First-principles data

With HSE06 on r2SCAN+rVV10 geometries, we obtain for vanadium-doped 2H-MoS₂ (P63/mmc) at a doping level of 7.7×10²⁰ atoms/cm³ (4.17% Mo-site substitution) (bulk layered structure, periodically repeated neutral impurities, r2SCAN+rVV10 lattice of the pure host, spin-orbit coupling not included) (remark: not checked against measurements) a dopant scattering potential for holes (rms matrix element times cell volume, between states 0.66 Å⁻¹ apart and 0.62 eV from the band edge) of 110 eV Å³.

With TASK on r2SCAN geometries, we obtain for Ga-doped 3C-SiC (F-43m, 7.6×10²⁰ cm⁻³, 1.56% of C sites substituted) (periodic charge-neutral doping, pristine r2SCAN lattice constants, SOC not included) (remark: not checked against measurements) a dopant scattering potential for holes (rms matrix element times cell volume, between states 0.62 Å⁻¹ apart and 0.14 eV from the band edge) of 25 eV Å³.